Computed values

* Fe1 Hf6 Te2 (P-62m, No. 189): r2SCAN plasma frequency ω_p 3.30 eV, r.m.s. Fermi speed 4.14 ×10⁵ m/s, interconnect figure of merit ρλ 19.2 ×10⁻¹⁶ Ω m², lowest free-carrier plasma energy 1.71 eV, ħω_p (max) 5.18 eV, ρλ product along the best axis 7.97 ×10⁻¹⁶ Ω m²
* Bi1 La6 P2 Se3 (C2/m, No. 12): r²SCAN+rVV10 C46 -11.0 GPa
* W (Pm-3n, No. 223): r2SCAN bulk modulus K 316 GPa [experiment: W (Im-3m): bulk modulus = 300 GPa (single crystal, from single-crystal elastic constants)]
* TiIr4Zn2Ge (P4/mmm): r2SCAN shortest Ir–Ge distance 2.60 Å, shortest Ir–Zn distance 2.60 Å, shortest Ti–Ir distance 2.65 Å
* Cl1 K5 O2 (I4/mcm, No. 140): r2SCAN number of electrons in occupied 3p states per K atom 6.0, centre of gravity of the occupied K 3p states with respect to the top of the valence band -13.78 eV, number of electrons in occupied 2p states per O atom 5.4, centre of gravity of the occupied O 2p states with respect to the top of the valence band -0.39 eV, number of electrons in occupied 3p states per Cl atom 5.8, centre of gravity of the occupied Cl 3p states with respect to the top of the valence band -4.27 eV
* Pb(AsF6)2 (P-4m2): r²SCAN+rVV10 shortest As–F distance 1.69 Å, shortest Pb–F distance 2.69 Å
* F6 Ga1 Na1 Pb1 (P312, No. 149): r²SCAN shifted to the HSE06 gap + SOC photon energy hν at the 1 per micron onset of direct absorption 5.81 eV, computed absorption onset energy minus bandgap 0.05 eV, photon energy hν at the 10 per micron onset of direct absorption 6.12 eV, α_direct at λ = 589 nm 0.00 per μm, η_max of an ideal 0.5 μm thick solar cell (direct transitions only) 0.0 %
* Zr3Fe4As4 (Pm): r2SCAN atomic volume 16.9 A^3/atom
* Ag3 Al2 Ba1 (Cmcm, No. 63): r2SCAN unscreened Drude plasma energy 3.40 eV, lowest unscreened intraband plasma energy over electric-field directions 2.96 eV, energy of the lowest plasmon mode 8.28 eV, Q_LSP (−ε′/ε″) at 633 nm 0.37, solar absorptance α_s (opaque) 41 %, visible light transmission (VLT) through a 10 nm film 30 %
* Al2 Ba1 (Imma, No. 74): r2SCAN C11 80.6 GPa, C12 17.9 GPa, C13 17.2 GPa, C22 95.0 GPa, C23 29.1 GPa, C33 49.6 GPa
* LaScSi4 (Pbam): r2SCAN number of electrons in occupied 5d states per La atom 2.2, centre of gravity of the occupied La 5d states with respect to the Fermi energy -2.67 eV, number of electrons in occupied 4f states per La atom 0.2, centre of gravity of the occupied La 4f states with respect to the Fermi energy -1.31 eV, number of electrons in occupied 3d states per Sc atom 2.1, centre of gravity of the occupied Sc 3d states with respect to the Fermi energy -2.13 eV
* Ge1 Se6 Ti1 (C2/m, No. 12): r²SCAN+rVV10 mean atoms-in-molecules (AIM) charge on Ti 1.61 e, mean atoms-in-molecules (AIM) charge on Ge 0.62 e, mean atoms-in-molecules (AIM) charge on Se -0.37 e